First-principles data

LiAl2H7 in C2/c
functional: HSE06
computed band gap: 4.27 eV